Simulation summary

Formula & System & Functional & Remark & Result \\
\hline
the aqueous equilibrium [WO3(OH)]⁻ + C7H6O3 ⇌ [WO2(C7H4O3)(OH)(H2O)]⁻ & ligand, in any protonation state: salicylate & LC-ωPBE-D3(BJ)/SMD//B3LYP-D4 with no outer waters & not checked against measurements, and ωB97M-V/SMD's mean absolute error on binding constants is 9.3 log units & log K at 25 °C 2.2 \\
amorphous In-Ga-O with In:Ga = 2:1 & O atom (bonded to 2 In and 1 Ga at 1.82 to 2.17 Å), quenched structure 3, no defects & HSE06 on r2SCAN geometries & such values missed their lab check; a learned potential made the glass & ¹⁷O quadrupolar coupling constant C_Q 4.80 MHz \\
an extra Rh atom in amorphous Hf2Si2O5N2 & charge +1, mean over cells & HSE06 on r2SCAN geometries & not checked against measurements; a learned potential made the glass & energy barrier to migrate 10 Å from the most stable site 2.04 eV \\
Si$_{2}$Cl$_{6}$ adsorbed on a silicon-terminated NbSi$_{2}$(10-12) slab precovered with 13.7 fluorine atoms per nm² & surface cell area 1.53 nm² & RPBE//rev-vdW-DF2 & the same calculation in rev-vdW-DF2 missed its lab check on clean surfaces; the surface itself rearranges; may include a further rebuilding of the surface & E$_{ads}$ (negative if bound) 0.33 eV; coverage-induced change in adsorption energy from the clean surface (positive if weaker) -0.11 eV \\
gaseous ZrF4(py) & name: tetrafluoro(pyridine)zirconium & binary-encounter-Bethe (BEB) theory on G0W0 levels//ωB97X-D3(BJ) & not checked against measurements & k$_{iz}$ (Maxwellian, T$_{e}$ = 2 eV) 2e-16 m³/s; k$_{iz}$ (Maxwellian, T$_{e}$ = 3 eV) 2.2e-15 m³/s; k$_{iz}$ (Maxwellian, T$_{e}$ = 5 eV) 1.8e-14 m³/s; k$_{iz}$ (Maxwellian, T$_{e}$ = 10 eV) 1.1e-13 m³/s \\
reaction Mo(N(CH3)2)2* → Mo(CH3NCH2)(N(CH3)2)* + H* on Si-terminated Mo5Si3(110) & - & r2SCAN+rVV10//rev-vdW-DF2 & this method puts whole depositions too far uphill & reaction energy at infinite separation of the adsorbed species -0.48 eV \\
cubic gallium monoarsenide & B–vacancy defect pair ($\mathrm{B_{Ga}}$–$\mathrm{V_{As}}$), charge +3, atom: As with 1 B at 2.05 Å and 3 Ga at 2.52 to 2.53 Å, 2.1 Å from the defect & HSE06 ΔSCF on r2SCAN geometries & such values missed their lab check; one k-point can split like atoms by about 0.3 eV & As 3d core-level binding energy shift from the defect-free crystal 0.96 eV \\
(2×2)-O_hcp/Ru(0001) at θ_O = 0.25 & Br atom (bonded to Ti, and to 2 Ru of the surface; Br-Ti 2.61 Å, Br-surface Ru 2.60 to 2.75 Å) of intact adsorbed TiBr4, adsorbate coverage of 0.99 per nm² & r2SCAN ΔSCF on r2SCAN+rVV10 geometries & not checked against measurements; partly dissociated, with a bond stretched by over 18%; at best metastable, as a reacted form is lower; a bond of the surface opens & Br 3d5/2 BE shift (after adding the work function of the surface without adsorbates, reference: Br attached to Ti in TiBr$_{4}$ vapor) -1.43 eV; Br 3d5/2 BE shift, initial-state part (adsorbate-free surface WF added, reference: Br bonded to Ti in gas-phase TiBr$_{4}$) 1.03 eV; Br 3d5/2 BE shift due to final-state effects, referenced to Br bound to Ti in TiBr$_{4}$ vapor (WF of the adsorbate-free surface added to the BE) -2.46 eV \\